optB88-vdW//rev-vdW-DF2 gives the reaction Si2H6* → 2 SiH3* on Mo(110) precovered with 3.6 Br per nm² (1.12 nm² cell) (remark: the same calculation in rev-vdW-DF2 missed its lab check on clean surfaces' barriers; only an estimate, as no saddle converged; further bonds break past the saddle; the top lies below the separated reactants or products) an energy of the transition state relative to the gas-phase reactant of -1.90 eV.